Computed values

Task: estimate the DFT-PBEsol result for Sc2SnO in R-3m.
Answer: cell volume per atom 16.4 Å3/atom

Task: estimate the DFT-PBEsol result for trigonal ordered Sn0.5Ge0.5 in P-3m1, no. 164 (under biaxial strain of -0.8% in the (0001) plane).
Answer: cell volume per atom 28.4 Å3/atom

Task: estimate the GFN1-xTB (tight binding) result for monoclinic SnTi2ZrS8 in P2/m, no. 10 (under biaxial strain of +1.5% in the (001) plane) (remark: doubtful: it relaxed to a cell whose proportions differ from the given one's by over 8%).
Answer: cell volume per atom 18.3 Å3/atom

Task: estimate the DFT-HSE06 result for Ta2V3Mn in R-3m.
Answer: cell volume per atom 14.3 Å3/atom